Simulation summary

r2SCAN predicts that HfPdGe in #187 has a ρ(300 K) of 25.5 μΩ·cm.
EAM (force field) gives Ni2Ag3 in R-3m an average volume per atom of 15.1 Å³/atom.
rVV10 predicts that LuBrI2 in P21/m (-1.5% biaxial strain in the (010) plane) has a strain energy per atom of 1.397 meV atom⁻¹ and an average in-plane stress (σ_xx + σ_yy)/2 (tensile > 0) of -0.470 GPa.
HISS predicts that TaW3Ru2 in #65 has a theoretical band gap of 0.00 eV.